Computed values

KIBr2 (P63/mmc) by DFT-LDA => volume per atom 43.8 A^3/atom
Sc3ZrSn2 (P-4m2) by HSE06 hybrid DFT => calculated energy band gap 0.00 eV
MgIn2Se4 (I-42m), +1.6% biaxial strain in the (110) plane by r2SCAN meta-GGA => lowest optical phonon frequency at Γ (imaginary shown as negative) 64.81 cm⁻¹
monoclinic MgNb2O6 (P2_1/c) by r2SCAN meta-GGA => shortest interatomic distance involving Nb 1.866 Å
orthorhombic AsB2P (Pmc2_1) by r2SCAN meta-GGA => volume per atom 12.6 A^3/atom
orthorhombic AlLuMgO4 (Imma) by r2SCAN+D3(BJ) => me* 0.40 m0
monoclinic ordered ZnS0.5Se0.25Te0.25 (Cm) by optB86b-vdW => me* 0.13 m0
CaGeO3 perovskite (Pnma), biaxially strained by -2.25% in the (100) plane, cell otherwise fixed by r2SCAN meta-GGA => elastic strain energy 16.94 meV/atom, average of the two in-plane principal stresses (tension taken as positive) -12.30 GPa